r2SCAN run on Sc2NiIrAl4 [Amm2] finished: interband ε2 (3 eV) = 13, interband ε2 (5 eV) = 9.7
r2SCAN run on Ag2AuZn4 [Cmmm] finished: interband ε2 (0.5 eV) = 70, interband ε2 (0.75 eV) = 49, interband ε2 (1 eV) = 42, interband ε2 (1.25 eV) = 31, interband ε2 (1.5 eV) = 25, interband ε2 (2 eV) = 11
r2SCAN run on Hf2FeZn [P4/mmm] finished: interband ε2 (3 eV) = 18, interband ε2 (5 eV) = 9.2
r2SCAN run on Y3RhIrPtZn3 [P-6] finished: interband ε2 (0.5 eV) = 82, interband ε2 (0.75 eV) = 51, interband ε2 (1 eV) = 31, interband ε2 (1.25 eV) = 33, interband ε2 (1.5 eV) = 32, interband ε2 (2 eV) = 16
r2SCAN run on ZrNi2In5 [I4/mmm] finished: interband ε2 (0.5 eV) = 32, interband ε2 (0.75 eV) = 29, interband ε2 (1 eV) = 27, interband ε2 (1.25 eV) = 26, interband ε2 (1.5 eV) = 30, interband ε2 (2 eV) = 25
r2SCAN run on NiSnSe [Pca21] finished: interband ε2 (3 eV) = 20, interband ε2 (5 eV) = 8.1
r2SCAN+rVV10 run on LaIn3Te4 [R-3m] finished: interband ε2 (0.5 eV) = 17, interband ε2 (0.75 eV) = 21, interband ε2 (1 eV) = 14, interband ε2 (1.25 eV) = 11, interband ε2 (1.5 eV) = 11, interband ε2 (2 eV) = 8.4
r2SCAN+rVV10 run on La4Bi2N2Se [C2/m] finished: interband ε2 (0.5 eV) = 2.6, interband ε2 (0.75 eV) = 2.4, interband ε2 (1 eV) = 3.5, interband ε2 (1.25 eV) = 3.8, interband ε2 (1.5 eV) = 3.1, interband ε2 (2 eV) = 3.7